Simulation summary

Compound & Symmetry & System & Method & Density of states within about 0.4 eV of the Fermi level [states/eV per atom] & Spin polarisation near the Fermi level [%] & Largest spin moment on one atom [μB] \\
\hline
rhombohedral Cr$_{3}$Ta$_{4}$C$_{7}$ & R3, no. 146 & spins parallel & DFT (PBEsol) & 0.509 & 25.82 & 1.664 \\